{"formula": "Ge₂S₃", "sg": "Pnma, no. 62", "xc": "SevenNet-0 (machine-learned potential)", "remark": "doubtful: it includes the strain energy of another functional's geometry", "ΔE_f [eV per atom]": -0.25}
{"formula": "AsSb₃S₃Te₃", "sg": "Pm, no. 6", "xc": "r2SCAN+D3(BJ)", "ΔE_f [eV per atom]": -0.14}
{"formula": "Pd₂CdAuZn", "sg": "Cmcm, no. 63", "xc": "r²SCAN", "ΔE_f [eV per atom]": -0.44}
{"formula": "ordered Mg₀.₅Hg₀.₅Te", "sg": "Amm2, no. 38", "xc": "HSE", "ΔE_f [eV per atom]": -0.65}